Computed values

Within DFT (r2SCAN), Y-site Ca in C14 YOs2 [P6_3/mmc] (8.33% Ca) is found to have a lattice constant a of 5.272 Å, a lattice constant c of 8.911 Å, a mean distance from the doped site to its 16 nearest neighbours of 3.161 Å and a change in volume per atom of -0.038 %.
tetragonal BaMg4Ge2Si [P4/mmm] was studied in DFT (r2SCAN), where its lattice constant a equals 4.622 Å and its lattice constant c equals 8.713 Å.
Te-site Se in cinnabar-type cadmium(II) telluride (1 in 12) was studied in DFT-PBEsol, where its lattice constant a equals 4.486 Å, its lattice constant c equals 10.23 Å, its mean distance from the doped site to its 4 nearest neighbours equals 2.688 Å and its change in volume per atom equals -1.549 %.
C-site Si (site 1 of 2) in trigonal Ta3Nb4C2N5 [P3m1] (25% Si) was studied in DFT (r2SCAN), where its lattice constant a equals 2.971 Å, its lattice constant c equals 20.73 Å, its mean distance from the doped site to its 6 nearest neighbours equals 2.676 Å and its change in volume per atom equals 2.929 %.
Within DFT (r2SCAN), Se-site P (next to 2 Cu and 2 Rh) in monoclinic Cu2RhSe4 [P2/m] (1 in 16) is found to have a lattice constant a of 5.960 Å, a lattice constant b of 3.866 Å, a lattice constant c of 6.204 Å, a mean distance from the doped site to its 4 nearest neighbours of 2.352 Å and a change in volume per atom of -1.511 %.
Within DFT (r2SCAN), S-site Cl (site 5 of 5) in monoclinic Mg2Pb5S5Se2 [Cm] (1 in 15) is found to have a lattice constant a of 7.003 Å, a lattice constant b of 4.095 Å, a lattice constant c of 24.50 Å, a mean distance from the doped site to its 6 nearest neighbours of 3.037 Å and a change in volume per atom of 0.674 %.
Within DFT (r2SCAN), monoclinic Zr8C4O3 [C2/m] is found to have a lattice constant a of 9.281 Å, a lattice constant b of 9.334 Å and a lattice constant c of 6.559 Å.
Within DFT (r2SCAN), Zr substituting for V (site 1 of 2) in V5MoSi2 [P-4m2] (1 in 20) is found to have a lattice constant a of 4.742 Å, a lattice constant c of 4.760 Å, a mean distance from the doped site to its 14 nearest neighbours of 2.815 Å and a change in volume per atom of 2.300 %.
Within DFT (r2SCAN), hexagonal Hf3Ta2Ga3 [P6_3/mcm] is found to have a lattice constant a of 7.878 Å and a lattice constant c of 5.432 Å.
Within hybrid DFT (HSE06), Zn-site Mg in orthorhombic zinc silicon nitride [Pna2_1] (1 in 8) is found to have a lattice constant a of 5.243 Å, a lattice constant b of 6.285 Å, a lattice constant c of 5.015 Å, a mean distance from the doped site to its 4 nearest neighbours of 2.068 Å and a change in volume per atom of 0.318 %.
Within DFT (r2SCAN), Rb2As3 [Fmmm] is found to have a lattice constant a of 9.210 Å, a lattice constant b of 10.15 Å and a lattice constant c of 15.32 Å.
Within DFT-PBEsol, orthorhombic Ti6TaCo5 [Immm] is found to have a lattice constant a of 4.202 Å, a lattice constant b of 6.029 Å, a lattice constant c of 12.60 Å, a density of 7.940 g/cm³, a mean distance to the nearest neighbour of 2.528 Å and a shortest distance between two atoms of 2.495 Å.